Crystal	Symmetry	Method	Large-polaron binding energy for holes [meV]	Electron Fröhlich polaron binding energy [meV]
MgCsAs	P4/nmm	r²SCAN	38	25
TiZr3Ba4O12	I4mm	r²SCAN	299	195